Calculated properties

[PBE0-D3(BJ)//ωB97X-D3(BJ)] gaseous FeCl2, name: iron dichloride (remark: not checked against measurements): vertical IE = 10.18 eV, adiabatic ionization energy = 10.06 eV, E(neutral) − E(anion) with both at the neutral equilibrium geometry = 1.89 eV, adiabatic electron affinity (AEA) = 1.91 eV, vertical photodetachment energy of the anion = 1.97 eV
[HSE06//r2SCAN+rVV10] rearranged surface-fluorinated wz-ZnO(10-10) slab bearing F, with HF adsorbed at an areal density of 6.0 nm⁻², removal of one surface atom as H2O(g), cell area 1.34 nm² (remark: not checked against measurements; a rebuilt layer, which a real surface needn't reach; an upper bound): energy required for removal at the least strongly held site found, any ligands being taken from the surface = 1.93 eV